At the r²SCAN with HSE06 band edges level, the point defect Sr$_\text{i}$ in Ba2 O6 Se1 Sr1 (space group Fm$\bar{3}$m) (at the defect's most favorable μ limit) (remark: further charges may be stable) shows a formation energy at the VBM for charge state +2 of 2.33 eV and a formation energy at the VBM for charge state +1 of 5.29 eV.
At the r²SCAN + spin-orbit coupling level, Sc$_2$MnGe$_2$ (scandium manganese germanide) (space group P4/mbm) shows a MAE density of 0.34 MJ/m³ and an E$_{MAE}$ of 0.19 meV per magnetic atom.